First-principles data

| crystal | symmetry | case | experimental value | method | remark | result |
|---|---|---|---|---|---|---|
| CdI2-type silicon(IV) sulfide | P3̄m1 | - | - | G0W0 from r²SCAN | - | theoretical excess of the least direct gap over the band gap by G0W0, before the exciton 0.64 eV |
| PSBr | P2₁/c | - | - | r²SCAN+rVV10 | - | formation energy -0.28 eV/atom |
| Sr2GaSe4 | P21/c | - | - | r²SCAN+rVV10 | - | volume 27.3 Å³/atom |
| LiAgMgI₄ | I4̄ | - | - | DFT-r2SCAN | - | bulk modulus 13 GPa |
| Na₄HgO₃ | C2/c | (131̄) facet | - | the study of adsorption in HSE06+D4 (starting from r²SCAN's structures) | at this coverage | adsorption energy of H by HSE06+D4 -0.77 eV |
| ZrOsSi | P-62m | (20-21) surface | - | DFT-r2SCAN | - | surface energy 2.32 J/m2 |
| KSr₂Si₄O₁₀F | P1̄ | - | - | DFT-r2SCAN | - | volume 14.2 Å³/atom |
| Ba2MnO4 | Pnma | - | - | DFT-r2SCAN | - | largest atomic moment 2.17 μB; magnetisation 0.00 T; lead of parallel spins over the best other order -8 meV per magnetic atom |
| Mg3Se2S | Cc | - | - | r²SCAN+rVV10 | - | bulk modulus 54 GPa |
| BaCa₂MgSi₂O₈ | P3̄ | - | - | DFT-HSE06 | - | theoretical band gap 6.95 eV |
| ordered In₀.₀₆₂₅Al₁.₉₃₇₅CSe₀.₅S₀.₅ | P1 | - | - | r²SCANh | - | magnetic moment 0.00 μB/atom |
| PbGeF₆ | P2₁/c | no spin | - | PBE0 | - | theoretical band gap 7.69 eV |
| Na4SeS | P4/mmm | (101) surface | - | r²SCAN+rVV10 | - | ionization potential 4.17 eV |
| RbCaSb | P4/nmm | - | - | DFT-r2SCAN | - | density 3.33 g/cm³; energy above competing phases -97 meV/atom; cohesive energy 2.79 eV/atom |
| La₂NI₂ | R3̄m | (112̄6) facet | - | r²SCAN+rVV10 | - | work function 3.48 eV |
| LiSrYS3 | C2/m | (11-2) surface | - | DFT-r2SCAN | - | surface energy 0.62 J/m2 |
| Ti₅In₂ | P2₁/m | - | - | DFT-r2SCAN | - | density 6.03 g/cm³; energy above competing phases 12 meV/atom; cohesive energy 4.23 eV/atom; states at Fermi level 0.50 per eV per atom |
| B2 YCd | Pm-3m | - | - | DFT-r2SCAN | - | formation energy -0.40 eV/atom |
| NZP-type KZr₂(AsO₄)₃ | - | - | - | r²SCAN+rVV10 | - | magnetic moment 0.00 μB/atom |
| K2NaGaAs2 | Ibam | - | - | DFT-HSE06 | - | theoretical least direct gap 1.70 eV |
| Ta₆W | R3̄ | (101̄0) facet | - | DFT-PBEsol | - | surface energy 2.94 J/m2 |
| Ba₂AlSi | Amm2 | - | - | DFT-r2SCAN | the magnetic order is undecided | largest atomic moment 0.11 μB; magnetisation 0.06 T; size of the spin polarisation at Fermi level 16 % |
| Cu3Au-type TiZn₃ | - | no spin | - | DFT-r2SCAN | - | density 6.93 g/cm³; cohesive energy 2.48 eV/atom; states at Fermi level 0.746 per eV per atom |
| GaSiTe | R3̄m | - | - | r²SCAN+rVV10 | - | bulk modulus 35 GPa |
| ScMg₁₁Hg | C2/m | - | - | DFT-r2SCAN | - | volume 22.5 Å³/atom |
| AgTe5 | P-1 | - | - | r²SCAN+D4 | - | density 6.84 g/cm³; energy above competing phases 43 meV/atom; states at Fermi level 0.42 per eV per atom |
| NaBa₃TaO₆ | R3̄c | - | - | DFT-r2SCAN | - | shear modulus 44 GPa; Young's modulus 113 GPa |
| Al2BiP | I-42d | interstitial Zn | - | r²SCAN+rVV10, against HSE06's band edges | - | defect's donor level, below the conduction-band bottom 0.70 eV; defect's deepest level, from the nearer band edge 0.70 eV |
| CsNi₂As₂ | C2/m | - | - | r²SCAN+rVV10 | - | bulk modulus 46 GPa |
| Hf3N4 | Cmcm | - | Hf3N4 (cubic (c-Hf3N4), I-43d): density 13.06 g/cm³ | DFT-r2SCAN | - | density 11.82 g/cm³; cohesive energy 7.32 eV/atom |
| CuAl5S8 | F-43m | (310) surface | - | DFT-r2SCAN | - | surface energy 0.64 J/m2 |
| NaBiTe₂ | R3̄m | - | - | r²SCAN, from the elastic constants | - | longitudinal sound speed of a polycrystal 2.97 km/s; shear sound speed of a polycrystal 1.72 km/s; Debye temperature from the elastic constants 174 K |